According to r²SCAN+U, hexagonal CsCr3F9 in P6/mmm has a volume of 14.5 Å³ per atom.

At the r²SCAN level, Sc4AuPSe2 in P2/m shows a DOS at E_F with SOC of 0.54 per eV per atom.